Computed values

At the transition-state theory on rev-vdW-DF2//r2SCAN+rVV10 level, the reaction Si-H* + SiH3Me → Si-SiH2Me* + H2 (ligand exchange on a hydrogen-ended surface) on H-terminated Si(100)-(2×1) with one H per dimer atom (slab area 1.18 nm² per cell) (remark: not checked against measurements; a lower path may exist) shows a log10 of the rate constant of crossing the barrier in s⁻¹ (from the adsorbed state, 300 °C) of -8.5 and a log10 of the rate constant of crossing the barrier in s⁻¹ (from the adsorbed state, 400 °C) of -5.5.
At the transition-state theory on r2SCAN+rVV10 level, the etch step (*O)SiF3 + Cl(g) → *O• + SiClF3(g) (Cl• breaking the last Si-O back bond, from the Si side; once the site has reacted with 2 HF) on amorphous SiO$_2$ surface with an F coverage of 4.1 nm⁻² (site with one Si atom initially bonded to three F (1.56, 1.57, 1.57 Å) and one O (1.60 Å), 1.45 nm² surface cell) (remark: this method missed its lab check on barriers; one patch of a glass that a learned potential made; one site of one small amorphous model; semilocal DFT tends to lower or remove radicals' barriers; the products lie above the transition state; the surface is metastable, as it has a lower form) shows a log10 of the rate constant of crossing the barrier in s⁻¹ (from the adsorbed state, 25 °C) of -10.8, a log10 of the rate constant of crossing the barrier in s⁻¹ (from the adsorbed state, 250 °C) of -0.9 and a log10 of the rate constant of crossing the barrier in s⁻¹ (from the adsorbed state, 600 °C) of 4.4.
At the transition-state theory on rev-vdW-DF2//r2SCAN+rVV10 level, the reaction O-H* + (O)2GaEt* → (O)3Ga* + C2H6 (later ligand exchange; following O-H* + GaEt3 → O-GaEt2* + C2H6 and then O-H* + O-GaEt2* → (O)2GaEt* + C2H6; the grafted Ga is bonded to two O and one OH of the surface) on hydroxylated α-Al$_2$O$_3$(0001), with 15.3 bridging OH per nm² (slab area 1.37 nm² per cell) (remark: r2SCAN+rVV10 missed its lab check on barriers) shows a log10 of the rate constant of crossing the barrier in s⁻¹ (100 °C) of -6.2, a log10 of the rate constant of crossing the barrier in s⁻¹ (200 °C) of -2.2, a log10 of the rate constant of crossing the barrier in s⁻¹ (300 °C) of 0.4 and a log10 of the rate constant of crossing the barrier in s⁻¹ (400 °C) of 2.3.
At the transition-state theory on r2SCAN+rVV10 level, the reaction OH* → O* + H* (decomposition of an adsorbed fragment; the group's H moves to a surface Si atom that is two bonds from its site, and its O atom bonds to a surface Ge atom that is bonded to its site) at the two atoms of one dimer (Si-OH and Si-H) on otherwise clean 2×1 surface of fully strained Si$_{0.5}$Ge$_{0.5}$(001) on Si, in-plane strain −2.0% (periodic surface cell, 2.36 nm²) (remark: this method missed its lab check on barriers; one random arrangement of the alloy) shows a log10 of the rate constant of crossing the barrier in s⁻¹ (400 °C) of 2.0, a log10 of the rate constant of crossing the barrier in s⁻¹ (600 °C) of 4.4, a log10 of the rate constant of crossing the barrier in s⁻¹ (800 °C) of 6.0 and a log10 of the rate constant of crossing the barrier in s⁻¹ (1000 °C) of 7.0.